Formula	Symmetry	Theory	Adsorption energy of H in the RPA [eV]
monoclinic Ga$_{2}$GeNi$_{3}$Si$_{3}$(0 1 1)	Cm	RPA, on RPBE's structures	-0.25